Simulation summary

Q: What does PBEsol give for the (0 0 1) ordered Cd₀.₅Hg₀.₅Te surface (Pnma) (6.0 Å film)?
A: The surface energy is 0.31 J/m².

Q: What does PBEsol give for the (11-20) ordered Ba₀.₅Ca₀.₅F surface (R-3m) (10.9 Å film)?
A: The surface energy is 0.43 J/m².

Task: estimate the HSE06 result for the (11-20) Cd₅SSe₃Te surface (R3m) (4.3 Å film).
Answer: surface energy 0.23 J/m²

Q: What does PBEsol give for the (11-20) FeCo₃Ni₂ surface (P3m1) (3.7 Å film)?
A: The surface energy is 2.79 J/m².

Task: estimate the PBEsol result for the (10-10) U₂Ni₃Al surface (P6₃/mmc) (4.5 Å film).
Answer: surface energy 2.15 J/m²

Task: estimate the HSEsol result for the (11-20) LaNiGa surface (P6₃/mmc) (8.5 Å film) (remark: doubtful: it includes the strain energy of another functional's geometry).
Answer: surface energy 1.24 J/m²

Task: estimate the PET-OMat-S (machine-learned potential) result for the (10-10) TaFeB surface (P-62m) (10.2 Å film).
Answer: surface energy 3.53 J/m²

Task: estimate the PBEsol result for the (1 1 0) PdAg₈ surface (I4/mmm) (12.1 Å film).
Answer: surface energy 1.11 J/m²

Q: What does r2SCAN give for the (1 0 1) Ti₃CoZn₂ surface (P4/mmm) (11.5 Å film) (remark: doubtful: the reference from which the result counts may be unsound)?
A: The surface energy is 1.61 J/m².

Q: What does r2SCAN give for the (1 1 0) Ti₂CrIr surface (Fm-3m) (6.4 Å film)?
A: The surface energy is 2.26 J/m².

Task: estimate the SCAN+rVV10 result for the (1 1 0) KNaZnO₂ surface (C2/c) (9.7 Å film) (remark: doubtful: it includes the strain energy of another functional's geometry).
Answer: surface energy 0.74 J/m²

Task: estimate the r2SCAN result for the (0 0 1) Hf₄VC₅ surface (I4/mmm) (11.2 Å film).
Answer: surface energy 1.79 J/m²

Task: estimate the PET-MAD-S 1.6 (machine-learned potential) result for the (1 1 0) Ti₅Rh₄Pt surface (P4/mmm) (8.2 Å film).
Answer: surface energy 2.04 J/m²

Task: estimate the HISS result for the (100) surface of Hf2Ni2Sn (P42/mnm) (10.5 Å film) (remark: doubtful: it includes the strain energy of another functional's geometry).
Answer: surface energy 2.17 J/m²

Q: What does PET-OMAD-S (machine-learned potential) give for the (11-20) surface of MgLaSc2Pd4 (R-3m) (11.4 Å film)?
A: The surface energy is 1.15 J/m².

Task: estimate the mBEEF result for the (100) surface of CaYAgS3 (P21/m) (21.9 Å film) (remark: doubtful: it includes the strain energy of another functional's geometry).
Answer: surface energy 0.80 J/m²

Task: estimate the HSE06 result for the (0 1 0) K₂BF₆ surface (Cm) (10.4 Å film) (remark: doubtful: it includes the strain energy of another functional's geometry).
Answer: surface energy 0.05 J/m²

Task: estimate the HSEsol result for the (001) surface of SrLaAu3 (Cmcm) (6.9 Å film) (remark: doubtful: it includes the strain energy of another functional's geometry).
Answer: surface energy 0.93 J/m²

Task: estimate the EAM (force field) result for the (11-20) Co₃NiCu₃ surface (R3m) (6.2 Å film).
Answer: surface energy 1.99 J/m²

Task: estimate the PBEsol result for the (11-20) BaAuZnIn surface (R3m) (4.5 Å film).
Answer: surface energy 0.69 J/m²

As measured, Au (Fm-3m) has a mean surface energy of 1.4 J/m² (solid-vapor).
Task: estimate the HISS result for the (3 1 1) bcc gold surface (9.3 Å film) (remark: doubtful: it includes the strain energy of another functional's geometry).
Answer: surface energy 0.99 J/m²

Task: estimate the MACE-MPA-0 (machine-learned potential) result for the (010) surface of Hg3ZnS4 (Cm) (8.1 Å film).
Answer: surface energy 0.18 J/m²

Task: estimate the r2SCAN result for the (1 0 0) InGaBSb₃ surface (Imm2) (6.2 Å film).
Answer: surface energy 0.54 J/m²

Task: estimate the HSE12s result for the (110) surface of RhNi4 (I4/mmm) (3.6 Å film) (remark: doubtful: it includes the strain energy of another functional's geometry).
Answer: surface energy 1.00 J/m²